First-principles data

HSE run on Sc2Hf2O7 (Fd-3m) (remark: doubtful: it includes the strain energy of another functional's geometry) finished: heat of formation = -3.45 eV/atom
HSE run on Al2Ga2N3As (P3m1, no. 156) (remark: doubtful: it includes the strain energy of another functional's geometry) finished: heat of formation = -0.54 eV/atom
DFT-LDA run on Ba2CdWO6 (I4/m, no. 87) finished: heat of formation = -2.73 eV/atom
MS0 run on Zr2P2O (C2/m, no. 12) (remark: doubtful: it includes the strain energy of another functional's geometry) finished: heat of formation = -1.76 eV/atom
MS2 run on SrMg2AuGa (I4mm, no. 107) finished: heat of formation = -0.45 eV/atom
optB88-vdW run on Pt2PdSn (P4/mmm, no. 123) finished: heat of formation = -0.43 eV/atom
PET-MAD-S 1.6 (machine-learned potential) run on AgY2ScC (P4/mmm, no. 123) finished: heat of formation = -0.40 eV/atom
DFT-LDA run on Sc3ZnAl2 (P4/mmm, no. 123) (remark: doubtful: it includes the strain energy of another functional's geometry) finished: heat of formation = -0.45 eV/atom